Computed values

| formula | space group | case | method | result |
|---|---|---|---|---|
| second transition state in the aqueous cleavage of the Si-Si bond of Si(OH)-Si at a corner of a ten-atom cage cut from silicon and capped with H, as on a (111) face (a cluster model of silicon) by OH⁻ with N(CH3)4⁺ | - | 3 further explicit waters, etchant at 1 mol/L, its parts already together, direct path with no adduct; at this point: H transfer | B3LYP-D4/C-PCM | Si–Si distance to the leaving group 4.142 angstrom; magnitude of the imaginary vibrational frequency 995 cm⁻¹ |
| zinc-blende Ge0.5Si0.5 | F-43m, cubic | point defect Li_Ge | r2SCAN | Li local moment for q = 0 (PAW sphere) 0.01 μ_B |